Within LAK on r2SCAN geometries, an O atom (bonded to 2 In and 1 Zn at 1.90 to 2.16 Å) in amorphous InGaZnO4 of low density (5.53 g/cm³) (defect-free, quenched sample 4) (remark: such values missed their lab check; a learned potential made the glass) is found to have a ¹⁷O quadrupolar coupling constant C_Q of 4.46 MHz.